Calculated properties

Calculations on Ti3Cu4Si4 in Immm with r2SCAN meta-GGA yield a Curie temperature of 124 K, a mean field temperature of 148 K, a Curie Weiss temperature of 148 K and a magnon bandwidth of 270 meV. Calculations on K4 O5 Re1 in I4 with r2SCAN meta-GGA yield a Curie temperature of 6.2 K, a mean field temperature of 7.8 K, a Curie Weiss temperature of 7.8 K, a magnon bandwidth of 5.8 meV, a spin wave stiffness of 27 meV Å² and an exchange stiffness of 0.06 pJ/m.